Crystal & System & Functional & Length of the shortest adsorbate-to-surface Hf-Ru bond [angstrom] \\
\hline
Hf(NEt2)4 adsorbed on bare Ru(0001) & non-dissociative adsorption, θ = 0.63 nm⁻² & vdW-DF2 & 3.07 \\